DFT results

Calculations on Li4Cl3Br (No. 166) with r2SCAN+D3(BJ) yield a calculated lowest direct band-gap energy E_dir of 5.899 eV.

With PBEsol, we obtain for ZrTi3N4 (No. 221) a unit-cell edge length a of 4.314 Å.